crystal	system	theory	remark	result
a shorted capacitor of polar (Pca21) Hf0.5Zr0.5O2 (111) between Ir(111) electrodes	6 cation planes thick, ordered alloy, fcc Ir strained to fit the film, abrupt single-domain model, polarization counted from cubic fluorite, with 1/2 H added for each outermost cation at its top interface, polarized toward the top interface, at the interface that the polarization points toward	r2SCAN+rVV10	not checked against measurements	interfacial separation (outermost film cations to first electrode plane) 2.89 angstrom; vertical buckling in the electrode's terminating layer at the interface 0.17 angstrom; areal Bader charge density of the nearer half of the electrode -0.14 e/nm²; average Bader charge of the film's outermost H atoms -0.30 e; average Bader charge of the film's outermost O atoms -1.24 e; maximum height of the film's H atoms above its outermost cation plane 1.35 angstrom
orthorhombic (Pca2_1) Hf0.5Zr0.5O2(111) ferroelectric capacitor with Ru(0001) electrodes at zero bias	6 cation planes thick, ordered alloy, hcp Ru strained to fit the film, abrupt single-domain model, polarization counted from cubic fluorite, with Zr in place of all the outermost cations at its top interface, polarized toward the top interface, at the interface that the polarization points away from	r2SCAN+rVV10	not checked against measurements	interfacial separation (outermost film cations to first electrode plane) 2.89 angstrom; vertical buckling in the electrode's terminating layer at the interface 0.15 angstrom; areal Bader charge density of the nearer half of the electrode 1.37 e/nm²; average Bader charge of the film's outermost O atoms -1.24 e; maximum height of the film's O atoms above its outermost cation plane 0.98 angstrom